Calculated properties

Compound, System, Theory, Onset voltage of reduction relative to aluminum [V], Specific capacity for the first step of reduction by aluminum [mAh/g]
alpha-SrSiO3, metal: Al, r²SCAN, 0.41, 327